Simulation summary

AgO4I (space group I-42m, No. 121), (110)-oriented surface, 11.1 Å film by PET-OMat-S+D3(BJ) (machine-learned potential) => surface formation energy 0.3 J m-2
Ti2S3Se (space group P3m1), neutral S-on-Se antisite, 24-atom cell by PBE+D3(BJ) => average nearest-neighbor outward relaxation at the defect site -0.042 Å, maximum host-atom displacement 0.112 Å
Pb4SnSe5 (lead tin selenide) (space group I4/mmm, No. 139), (100)-oriented surface, 4.3 Å film by PBE => IP 4.5 eV
MgCdTe2 (magnesium cadmium telluride) (space group I-42d, No. 122), (110)-oriented surface, 6.9 Å film by LDA (remark: doubtful: it includes the strain energy of another functional's geometry) => surface formation energy 0.5 J m-2
3C-carborundum (space group F-43m, No. 216), B dopant on a C site, 1 in 27 by PBE (remark: doubtful: the moment doesn't fit the electron count, so bands are partly filled on this k-mesh) => computed largest Eg near the Fermi energy 0.989 eV, computed HOMO-LUMO gap 0.000 eV; vs lab value: undoped SiC (3C, F-43m): band gap = 2.39 eV
intermetallic MnCoAl2, (110) thin film, about 8 Å thick, with Ga for the outermost Al by r2SCAN => computed energy band gap 0.0 eV
FeNiC2O6 (space group R-3) by CHGNet 0.3.0 (machine-learned potential) => Hill shear modulus 29.48 GPa, Young's modulus E in the Hill approximation 79.55 GPa, highest zone-center phonon frequency of the computed cell 1220 cm^-1, mixing energy relative to FeCO3 and NiCO3 in the R-3c structure -7.178 meV atom⁻¹, Hill-averaged Poisson ratio 0.349, aggregate compressional wave velocity VP 5.648 km/s
intermetallic Ni3Fe, (111) thin film, about 8 Å thick, with Co for the outermost Ni by PBEsol => net magnetization 1.5 Bohr magnetons per atom